Compound  Case  Method  Remark  Result
TiN (100), bare  reaction [C6H6N]* + Mo(CO)6 → [C6H6N]Mo(CO)5* + CO at a full inhibitor layer of aniline (bound by aniline → C6H6N* + ½ H2; 4.5 per nm²), less one molecule per cell,, A = 1.78 nm², P = 10 Pa  transition-state theory on optB88-vdW//r2SCAN+rVV10  not checked against measurements; its electronic state is in doubt; with estimated vibrations  Arrhenius activation energy at 250 °C, relative to the adsorbed state 1.49 eV; log10 of the forward rate constant from the adsorbed state (s⁻¹) at 250 °C -4.5
amorphous HfO2 with 6.7 OH per nm²  reaction C8H11O3Si* + H* → C8H12O3Si at a full inhibitor layer of trimethoxy(phenyl)silane (bound by SiPh(OMe)3 + H* → SiC8H11O2* + CH4O; 2.5 per nm²), 1.19 nm² cell  transition-state theory on rev-vdW-DF2//r2SCAN+rVV10  r2SCAN+rVV10 missed its lab check on layers' densities and losses; an unconfirmed saddle; one patch of a glass that a learned potential made; the loss may only thin the layer; with estimated vibrations  log10 of the net rate per site in s⁻¹ at 150 °C, ignoring competing reactions 0.1; log10 of the net rate per site in s⁻¹ at 250 °C, ignoring competing reactions 2.7; log10 of the net rate per site in s⁻¹ at 350 °C, ignoring competing reactions 4.4; log10 of the net rate per site in s⁻¹ at 450 °C, ignoring competing reactions 5.6
amorphous SiO2 with 4.1 OH per nm²  dicobalt hexacarbonyl tert-butylacetylene adsorbed on a full inhibitor layer of (dimethylamino)trimethylsilane (bound by SiMe3(NMe2) + H* → SiC3H9* + C2H7N; 2.8 per nm²), 1.45 nm² cell  r2SCAN+rVV10  not checked against measurements; one patch of a glass that a learned potential made; the slab has a lower form  molecular adsorption energy (negative if bound) -0.63 eV
clean W(110) surface  reaction SiMe2(tBu)(NMe2) → SiMe2(tBu)* + NMe2* (SiMe2(tBu)(NMe2) = (tert-butyl)(dimethylamino)dimethylsilane), slab cell with a surface area of 1.13 nm²  r2SCAN+rVV10  -  QTAIM charge of the reacting W atom at the transition state 0.35 e; QTAIM charge of the reacting Si atom at the transition state 2.01 e; QTAIM charge of the reacting N atom at the transition state -1.21 e